compound  space group  method  refractive index at long wavelengths  electronic permittivity  refractive index at 589 nm  birefringence at long wavelengths  birefringence at 589 nm  onset of direct absorption at 1 per μm [eV]
CsNaBi  P-1, triclinic  r2SCAN shifted to the HSE06 gap + SOC  3.17  10.1  2.58  0.399  0.763  0.51
Mn3Fe2Sb(PO4)6  P1  r2SCAN+U shifted to the HSE06 gap  1.79  3.20  1.88  0.131  0.226  2.30